Calculations on Cl on C's site next to Ti on Si's site in 4H-SiC (P63mc) (4H polytype, charge +1, spin 1, on the quasi-cubic site of C and the quasi-cubic site of Si, about Cs symmetry, nucleus: Si with 4 C at 1.89 to 1.90 Å and 1 Si at 2.62 Å, 5.75 Å from the atom with the most spin, mean of 2 alike) with DD-PBE0 on HSE06 geometries (remark: the ground state is unsure; the isotropic part lacks core polarization) yield a ²⁹Si isotropic hf coupling (A_xx + A_yy + A_zz)/3 of -8.71 MHz and a b(²⁹Si) (A∥ = a + 2b) of -0.85 MHz.

With DFT-HSE06, we obtain for Au on Si's site next to Se on Si's site in diamond cubic Si (Fd-3m) (charge +1, spin 1, about C3v symmetry, nucleus: Si with 4 Si at 2.34 to 2.36 Å, 3.86 Å from the atom with the most spin, mean of 6 alike) (remark: the ground state is unsure; the isotropic part lacks core polarization) a ²⁹Si isotropic hf coupling (A_xx + A_yy + A_zz)/3 of -7.35 MHz and a b(²⁹Si) (A∥ = a + 2b) of -2.16 MHz.

With DFT-HSE06, we obtain for Rh on Si's site in β-Si3N4 (P63/m) (charge 0, spin 1/2, about Cs symmetry, nucleus: Si with 4 N at 1.71 to 1.75 Å, 2.96 Å from the atom with the most spin, mean of 2 alike) (remark: the isotropic part lacks core polarization) a ²⁹Si isotropic hf coupling (A_xx + A_yy + A_zz)/3 of -7.50 MHz and a b(²⁹Si) (A∥ = a + 2b) of -0.90 MHz.